a-SiC:H with 42 at.% H (modeled as Si40C44H60), reaction Si-H + H2S → Si-SH + H2 of one molecule with one Si-H bond, single representative site, d(Si–H) = 1.51 Å, attacked Si coordination: 1 H + 3 C, leaving H coordination: 1 Si by PBE0-D3(BJ) on r2SCAN+rVV10 geometries (remark: the glass is a bond-switching model) -> computed HOMO–LUMO gap at Γ of the initial molecule-free cell 4.57 eV, computed Γ–Γ gap of the periodic cell at the reactant-complex geometry 4.54 eV, computed band gap Eg at Γ for the transition structure 4.29 eV, computed Γ-point band gap of the product supercell 4.53 eV
amorphous ZrO2, reaction Zr-O + CH3OH → Zr-OCH3 + H-O of one molecule with one Zr-O bond, at one 2.38 Å bond picked as typical, with the attacked Zr bonded to 6 O, and the leaving O to 4 Zr at angles of 86°, 92° and 92° to the bond by PBE0-D3(BJ) on r2SCAN+rVV10 geometries (remark: a learned potential made the glass) -> computed HOMO–LUMO gap at Γ of the initial molecule-free cell 5.95 eV